fluorinated monoclinic HfO2(-111) surface (18.3 F/nm²), F atom (bonded to B, and to Hf of the surface) of intact adsorbed BF3, adsorbed at a surface density of 0.76 × 10¹⁴ per cm²
functional: PBEsol ΔSCF on r2SCAN+rVV10 geometries
remark: its lab check passed, but had no case like this; the surface is metastable, as it has a lower form; a bond of the surface opens
F 1s binding energy (referenced to the vacuum level of the adsorbate-free surface, calibrated to one measured line): 693.23 eV

Si(100)-(2×1), with one F on each dimer atom, surface F atom (bonded to Ta of the adsorbate; 0.9 Å above the adsorbate-free surface's top heavy atom) beside reacted Ta(NMe2)5 (split into C8H24FN4Ta (with F from the slab, with no bond to the surface) and C2H6N (on Si)), coverage 0.85 per nm²
functional: PBEsol ΔSCF on r2SCAN+rVV10 geometries
remark: its lab check passed, but had no case like this; other products may be lower
F 1s binding energy (referenced to the vacuum level of the adsorbate-free surface, calibrated to one measured line): 689.73 eV

clean Al(111), F atom (in F3S, which has no bond to the surface; bonded to S; F-S 1.58 Å; one of 2 alike) of reacted SF6 (split into F3S (with no bond to the surface) and 3 × F (on Al)), adsorbed at a surface density of 0.91 × 10¹⁴ per cm²
functional: RPBE ΔSCF on r2SCAN+rVV10 geometries
remark: its lab check passed, but had no case like this; other products may be lower; a charge-transfer final state, so the main line may lie higher
F 1s core-level binding energy relative to E_F (calibrated against one experimental peak): 686.39 eV

bare monoclinic ZrO2(-111), F atom (bonded to 2 Zr of the surface) of the adsorbed product of the step WF5* → WF4* + F* (earlier: WF6 dissociates at its bond to F), coverage 0.75 per nm²
functional: r2SCAN ΔSCF on r2SCAN+rVV10 geometries
remark: its lab check passed, but had no case like this; the product may have lower forms
F 1s binding energy (referenced to the vacuum level of the adsorbate-free surface, calibrated to one measured line): 690.06 eV

bare wurtzite ZnO(10-10), F atom (in F5W; bonded to W; F-W 1.87 Å) of the adsorbed product of the step WF6 → WF5* + F*, coverage 0.75 per nm²
functional: PBEsol ΔSCF on r2SCAN+rVV10 geometries
remark: its lab check passed, but had no case like this; the product may have lower forms; less sure, as electrons probably drifted into a level that the hole pulls down
F 1s binding energy (referenced to the vacuum level of the adsorbate-free surface, calibrated to one measured line): 690.16 eV

GaN(0001), with OH on three in four of the top Ga atoms and H2O on the rest, F atom (in F6Mo; bonded to Mo; accepting an H bond from O; one of 4 alike) of reacted MoF6 (turned into F6MoO (with O from the slab, on Ga)), coverage 0.95 per nm²
functional: HSE06 ΔSCF on r2SCAN+rVV10 geometries
remark: its lab check passed, but had no case like this; the slab has an unscreened polarization field; the surface is metastable, as it has a lower form; the slab's own field lowers the top's lines by roughly 0.2 eV against the substrate's; other products may be lower
F 1s binding energy (referenced to the vacuum level of the adsorbate-free surface, calibrated to one measured line): 689.88 eV

AlN(10-10) fully covered with Al-NH2 and N-H groups (one NH2 per top Al, one H per top N), F atom (bonded to W; one of 6 alike) of intact adsorbed WF6, adsorbed at a surface density of 1.08 × 10¹⁴ per cm²
functional: HSE06 ΔSCF on r2SCAN+rVV10 geometries
remark: its lab check passed, but had no case like this; at best metastable, as a reacted form is lower; a bond of the surface opens
F 1s binding energy (referenced to the vacuum level of the adsorbate-free surface, calibrated to one measured line): 688.37 eV

β-Si3N4 (0001) surface without adsorbates, F atom (bonded to Si of the surface; one of 2 alike) of reacted XeF2 (split into Xe (on Si) and 2 × F (on Si)), adsorbed at a surface density of 0.67 × 10¹⁴ per cm²
functional: PBEsol ΔSCF on r2SCAN+rVV10 geometries
remark: its lab check passed, but had no case like this; the surface is metastable, as it has a lower form; other products may be lower
F 1s binding energy (referenced to the vacuum level of the adsorbate-free surface, calibrated to one measured line): 690.96 eV